Within r2SCAN, Fe3Pt5Co2 (P2/m) is found to have a D$_{calc}$ of 15.23 g/cc, an avg. NN distance r$_{NN}$ of 2.647 Å, a lattice parameter a of 6.061 Å, a b lattice parameter of 3.714 Å, a lattice parameter c of 6.107 Å and a conventional unit cell angle β of 90.37 deg.

Within r2SCAN, Pb$_{3}$Hg$_{2}$Mg$_{2}$GeAs$_{8}$ (C2) is found to have a D$_{calc}$ of 6.354 g/cc, an avg. NN distance r$_{NN}$ of 2.583 Å, a lattice parameter a of 8.693 Å, a b lattice parameter of 12.07 Å, a lattice parameter c of 8.688 Å and a conventional unit cell angle β of 90.02 deg.